DFT results

crystal & symmetry & theory & remark & excess enthalpy over a mechanical mixture of P4/nmm ZrCuGeAs and P4/nmm ZrCuSiAs [meV/atom] \\
\hline
tetragonal ordered ZrCuSi₀.₇₅Ge₀.₂₅As & I4̄2m, tetragonal & HSE06 & doubtful: it includes the strain energy of another functional's geometry & 0.946 \\
tetragonal ordered ZrCuSi₀.₅Ge₀.₅As & P4̄m2, tetragonal & SOGGA & - & 2.320 \\